Calculated properties

At the DFT-PBEsol level, Sr_In in bixbyite indium sesquioxide (-1 charge state, on the S6 indium site) shows an on-site force constant of Sr (softest direction) of 5.6 eV/Å², an on-site force constant of Sr (intermediate direction) of 13.4 eV/Å² and an on-site force constant of Sr (stiffest direction) of 13.4 eV/Å².